When Zr4S2Se5Te (space group P3m1) (-1% (0001) biaxial strain) is calculated with rev-vdW-DF2, the density of states within about 0.4 eV of the Fermi energy is 0.217 states/eV per atom, the energy relative to the unstrained structure is 2.103 meV/atom and the mean in-plane stress σ_∥ (positive = tensile) is -1.335 GPa. When AuAg2Sn3 (space group P6_3/mmc) is calculated with WC, the density of states within about 0.4 eV of the Fermi energy is 0.361 states/eV per atom. We ran r²SCAN on Sc8AsP3Sb4 (space group I4/mmm) and found that its density of states within about 0.4 eV of the Fermi energy is 0.133 states/eV per atom. When Cu6ZnO8 (space group Fm-3m) (-0.5% [111] uniaxial strain) is calculated with r²SCAN, the density of states within about 0.4 eV of the Fermi energy is 0.457 states/eV per atom, the energy relative to the unstrained structure is 0.235 meV/atom and the uniaxial stress (+ tensile, − compressive) is -0.423 GPa. We ran PBEsol on Ti8Ni3Ag (space group P4/mmm) and found that its density of states within about 0.4 eV of the Fermi energy is 0.809 states/eV per atom, its modulus of rigidity (Hill average) is 61.64 GPa, its Hill-averaged Young's modulus is 162.1 GPa, its C11 is 240.6 GPa, its C12 is 82.71 GPa and its C13 is 123.0 GPa. When Sr3Ag2Zn2P4 (space group P-3m1) (-2.4% (10-10) biaxial strain) is calculated with r²SCAN, the density of states within about 0.4 eV of the Fermi energy is 0.056 states/eV per atom, the energy relative to the unstrained structure is 11.07 meV/atom and the mean in-plane stress σ_∥ (positive = tensile) is -3.353 GPa. We ran r²SCAN+D3(BJ)-ATM on C4N5S3 (space group P-1) (at 1 GPa) and found that its density of states within about 0.4 eV of the Fermi energy is 0.173 states/eV per atom. We ran SOGGA on PtNi3S6 (space group R3) and found that its density of states within about 0.4 eV of the Fermi energy is 0.579 states/eV per atom. When Mo2Pt2Se5Te3 (space group P3m1) is calculated with HSE06 (remark: doubtful: the average over energy may be far from the value at the Fermi level itself, and can even change the other way), the density of states within about 0.4 eV of the Fermi energy is 0.288 states/eV per atom. When LaFeIrSi2 (space group C2) is calculated with OFR2, the density of states within about 0.4 eV of the Fermi energy is 0.519 states/eV per atom. When Ta2Co3NiSi6 (space group R3m) (external pressure of 12 GPa) is calculated with PBEsol, the density of states within about 0.4 eV of the Fermi energy is 0.351 states/eV per atom. When Cu12Zn3Sn (space group P4/mmm) (at 8 GPa) is calculated with PBEsol, the density of states within about 0.4 eV of the Fermi energy is 0.275 states/eV per atom. When Sr3Au2Sn3Pb (space group P1) (Cm order with 33% unlike pairs) is calculated with r²SCAN (remark: doubtful: this method may have relaxed the cell to another structure than the given one), the density of states within about 0.4 eV of the Fermi energy is 0.422 states/eV per atom. We ran OFR2 on Sc6NiPt3Cu6 (space group P-6) and found that its density of states within about 0.4 eV of the Fermi energy is 0.679 states/eV per atom. When Sc7Ni2Te2 (space group Imm2) is calculated with HSE06, the density of states within about 0.4 eV of the Fermi energy is 0.589 states/eV per atom. When Cu3AsTe4 (space group Pmn2_1) (-1.5% (001) biaxial strain) is calculated with r²SCAN, the density of states within about 0.4 eV of the Fermi energy is 0.392 states/eV per atom, the energy relative to the unstrained structure is 4.563 meV/atom and the mean in-plane stress σ_∥ (positive = tensile) is -1.716 GPa. When Pb2Bi2Se5 (space group P-3m1) (at the lattice parameters of Pb2Bi2S5) is calculated with r²SCAN+rVV10, the density of states within about 0.4 eV of the Fermi energy is 0.354 states/eV per atom. We ran PBEsol on Cu2ZnTiTe4 (space group Aem2) and found that its density of states within about 0.4 eV of the Fermi energy is 0.543 states/eV per atom, its degree of spin polarisation around E_F is 17.52 % and its maximum spin magnetic moment on a single atom is 0.176 μB. When Mg3MoN3 (space group Cmcm) (+1.6% biaxial strain in the (001) plane) is calculated with rSCAN, the density of states within about 0.4 eV of the Fermi energy is 0.103 states/eV per atom. When AgNi8CuSn2 (space group P3m1) is calculated with HSE06, the density of states within about 0.4 eV of the Fermi energy is 0.530 states/eV per atom. We ran PBEsol on La2ScNi9 (space group R-3m) and found that its density of states within about 0.4 eV of the Fermi energy is 0.970 states/eV per atom. When AgTiSnS4 (space group Imma) (-2% [001] uniaxial strain) is calculated with r²SCAN, the density of states within about 0.4 eV of the Fermi energy is 0.309 states/eV per atom, the energy relative to the unstrained structure is 1.413 meV/atom and the uniaxial stress (+ tensile, − compressive) is -1.028 GPa. We ran mBEEF on Cr3S4 (space group R-3) and found that its density of states within about 0.4 eV of the Fermi energy is 0.628 states/eV per atom. When Fe5Co6In (space group Immm) (+1.6% (001) biaxial strain) is calculated with PBEsol, the density of states within about 0.4 eV of the Fermi energy is 0.819 states/eV per atom, the degree of spin polarisation around E_F is -57.59 %, the maximum spin magnetic moment on a single atom is 2.828 μB, the energy relative to the unstrained structure is 6.403 meV/atom and the mean in-plane stress σ_∥ (positive = tensile) is 5.408 GPa.